[HSE06 with spin-orbit coupling] Cs2I6LiSc in Fm-3m: calculated band gap = 3.01 eV
[HSE] Ba3Nb4O12 in P4/mmm: band gap by HSE06 = 0.00 eV
[r²SCAN] Co6Fe3O16Si3 in C2: density = 5.22 g/cm³, energy above competing phases = 50 meV/atom, cohesive energy = 5.48 eV/atom
[r²SCAN+rVV10] Cl6CuPdTl2 in P21/m: density = 4.12 g/cm³, cohesive energy = 3.02 eV/atom
[r²SCAN+U] YBO3 in Cmcm: density = 4.01 g/cm³
[GGA-PBE] Ti2Ta3SiC4 in P63/mmc: energy of formation = -0.71 eV/atom
[PBE with spin-orbit coupling in second variation] K2TcF6 in P-3m1: anisotropy constant K in PBE = 1.36 MJ/m³, anisotropy energy per magnetic atom in PBE = 1.094 meV, orbital moment of the most magnetic atom in PBE = -0.064 μB
[HSE] Cs2K2OI2 in I4/mmm: calculated least direct gap = 2.73 eV